DFT results

formula  symmetry  system  functional  remark  result
tetragonal Cd₃BeTe₄  I-42m  Hᵢ defect  DD-RSH-CAM  -  (-1/+1) CTL above the VBM 1.10 eV; (-1/+1) CTL below the CBM 1.32 eV
2H-MoS2  P63/mmc  P on S's site next to Ti on Mo's site  HSE06  at or just beyond a band edge in HSE06  (-1/0) CTL above the VBM -0.03 eV; (-1/0) CTL below the CBM 1.47 eV
2H-WSe2  P63/mmc  N on Se's site next to O on Se's site  HSE06  N_Se–O_Se(+1) has its parts in two layers; at or just beyond a band edge in HSE06  (0/+1) CTL above the VBM -0.03 eV; (0/+1) CTL below the CBM 1.47 eV
monoclinic Ag₂CdSiSe₂S₂  C2  F_Se defect  HSE06  -  (-1/+1) CTL above the VBM 1.39 eV; (-1/+1) CTL below the CBM 0.33 eV
monoclinic ordered Mg₀.₅Cd₀.₅O  Cm  Li_Cd defect, site 2a at 0.75 0 0.23  r2SCAN with HSE06 band edges  -  (-1/0) CTL above the VBM 1.04 eV; (-1/0) CTL below the CBM 1.38 eV
orthorhombic Mg₂InSbN₄  Pmn2₁  Si_Sb defect  HSE06  -  (-1/0) CTL above the VBM 0.82 eV; (-1/0) CTL below the CBM 1.43 eV
triclinic C₇H₁₄N₂O₄  P-1  Cl_O defect, site 2i at 0.37 0.53 0.31  r2SCAN+rVV10 with HSE06 band edges  -  (0/+1) CTL above the VBM 3.43 eV; (0/+1) CTL below the CBM 2.56 eV
monoclinic ZrO₂  P2₁/c  nearest-neighbor Ga_Zr–Mg_Zr pair  HSE06  the host may rearrange around Ga_Zr–Mg_Zr(-1)  (-3/-1) CTL above the VBM 1.87 eV; (-3/-1) CTL below the CBM 3.34 eV
monoclinic HfO2  P21/c  Mg on Hf's site  HSE06  -  (0/+1) CTL above the VBM 0.83 eV; (0/+1) CTL below the CBM 4.88 eV; (-2/0) CTL above the VBM 1.26 eV; (-2/0) CTL below the CBM 4.46 eV
cubic In₃(PO₄)₂  I-43d  Cl_O defect, site 48e at 0.04 0.38 0.13  r2SCAN with HSE06 band edges  -  (-1/+1) CTL above the VBM 2.89 eV; (-1/+1) CTL below the CBM 1.59 eV
Ba2CaAl2As4  C2/m  Li on Ca's site  HSE06  -  (-1/0) CTL above the VBM 0.04 eV; (-1/0) CTL below the CBM 0.80 eV
NZP-type SrZr₄(PO₄)₆  -  Nb_Zr defect, site 6c at 0 0 0.36  HSE06  further charges may be stable  (0/+1) CTL above the VBM 3.83 eV; (0/+1) CTL below the CBM 2.59 eV; (-1/0) CTL above the VBM 5.03 eV; (-1/0) CTL below the CBM 1.38 eV; (-2/-1) CTL above the VBM 6.38 eV; (-2/-1) CTL below the CBM 0.03 eV
tetragonal LiAlTe₂  I-42d  Al_Te defect  r2SCAN+rVV10 with HSE06 band edges  further charges may be stable  (+1/+3) CTL above the VBM 0.43 eV; (+1/+3) CTL below the CBM 2.65 eV; (0/+1) CTL above the VBM 1.36 eV; (0/+1) CTL below the CBM 1.72 eV; (-1/0) CTL above the VBM 2.01 eV; (-1/0) CTL below the CBM 1.07 eV
tetragonal scheelite BiVO₄  -  vanadium antisite on the bismuth site  HSE06  -  (+1/+2) CTL above the VBM 0.55 eV; (+1/+2) CTL below the CBM 2.74 eV; (0/+1) CTL above the VBM 1.40 eV; (0/+1) CTL below the CBM 1.89 eV; (-1/0) CTL above the VBM 2.50 eV; (-1/0) CTL below the CBM 0.79 eV
As2Se3  P-1  Br on Se's site, site 2i at 0.32 0.78 0.89  r2SCAN+rVV10 with HSE06 band edges  -  (0/+1) CTL above the VBM 0.83 eV; (0/+1) CTL below the CBM 1.07 eV; (-1/0) CTL above the VBM 1.10 eV; (-1/0) CTL below the CBM 0.80 eV
defect chalcopyrite ZnAl₂Se₄  -  Hᵢ defect  HSE06  -  (-1/+1) CTL above the VBM 1.98 eV; (-1/+1) CTL below the CBM 1.32 eV